Computed values

compound, theory, remark, rate per path of hopping in the easiest direction (25 °C) [s⁻¹], rate per path of hopping in the easiest direction (100 °C) [s⁻¹], rate per path of hopping in the easiest direction (250 °C) [s⁻¹], rate per path of hopping in the easiest direction (400 °C) [s⁻¹]
one adsorbed Co atom on an Cu(110) substrate, transition-state theory on PBEsol with r2SCAN+rVV10's prefactor, "the same calculation in r2SCAN+rVV10 missed its lab check on barriers; the prefactor is assumed, and may be tenfold off", 2.4e+06, 4.3e+07, 1.2e+09, 7.2e+09
one adsorbed N atom on an Mo(110) substrate, transition-state theory on PBEsol with r2SCAN+rVV10's prefactor, the same calculation in r2SCAN+rVV10 missed its lab check on barriers, 0.23, 120, 140000, 7.1e+06
a single Ru adatom on Co(0001) with Zr in a quarter of its top layer, transition-state theory on r2SCAN+rVV10 with RPBE's prefactor, not checked against measurements; the added element's arrangement is assumed, 0.21, 110, 130000, 6.4e+06
a single Al adatom on Ta(110), transition-state theory on RPBE with r2SCAN+rVV10's prefactor, the same calculation in r2SCAN+rVV10 missed its lab check on barriers, 2.5e+06, 4.6e+07, 1.3e+09, 8.2e+09
single Rh adatom on a pseudomorphic Ir overlayer two atomic layers thick on Rh(111), transition-state theory on RPBE with PBEsol's prefactor, not checked against measurements; the added element's arrangement is assumed, 7.6e+08, 3.8e+09, 2.4e+10, 6.5e+10
single ruthenium adatom on a pseudomorphic tungsten monolayer on ruthenium (0001), transition-state theory on PBEsol with r2SCAN+rVV10's prefactor, not checked against measurements; the added element's arrangement is assumed, 370000, 9.2e+06, 3.5e+08, 2.7e+09
isolated copper atom adsorbed on the graphene basal plane, transition-state theory on rev-vdW-DF2 with r2SCAN+rVV10's prefactor, "the same calculation in r2SCAN+rVV10 missed its lab check on barriers; only a scale, as the barrier is under 3 kT", 7e+11, 7.4e+11, 7.9e+11, 8.2e+11
isolated Zn adatom on H-covered Si(111) (H bound 1:1 to the top-layer Si atoms), transition-state theory on r2SCAN+rVV10, "this method missed its lab check on barriers; the prefactor is assumed, and may be tenfold off; only a scale, as the barrier is under 3 kT", 3.7e+12, 5.2e+12, 8.2e+12, 1.1e+13
Ru adatom on bare GaAs(110), transition-state theory on HSE06//r2SCAN+rVV10 with r2SCAN+rVV10's prefactor, "the same calculation in r2SCAN+rVV10 missed its lab check on barriers; it lies within the top layers, so is no ordinary adatom; functionals disagree on its spin", 0.0040, 3.7, 9000, 680000
single Mo adatom on W(110) with Au in a quarter of its top layer, transition-state theory on r2SCAN+rVV10, not checked against measurements; the added element's arrangement is assumed, 1.4e-15, 5e-10, 0.0011, 3.4
single Ir atom adsorbed on Ti(0001) at a biaxial strain of −1.5%, transition-state theory on PBEsol, not checked against measurements; the program warned about an electronic state, 3.8e+06, 5.5e+07, 1.1e+09, 6.1e+09
"Ir adatom (single) on Ir(111), top layer Ir_3Mn in composition", transition-state theory on RPBE with PBEsol's prefactor, not checked against measurements; the added element's arrangement is assumed, 10000, 500000, 4.1e+07, 4.7e+08